Computed values

CoNi6Cu [P4/mmm] (+1.6% uniaxial strain along [001]) was studied in DFT-r2SCAN, where its net magnetic moment equals 0.71 μB/atom. Within DFT-r2SCAN, orthorhombic AlNiRbF<sub>6</sub> [Imma] is found to have a net magnetic moment of 0.00 μB/atom. Within WC, cubic AlCuNi [F-43m] (on the lattice of RuCuAl) is found to have a net magnetic moment of 0.00 μB/atom. rhombohedral SbRuFe<sub>2</sub>O<sub>6</sub> [R3] was studied in DFT-r2SCAN (remark: doubtful), where its net magnetic moment equals 0.10 μB/atom.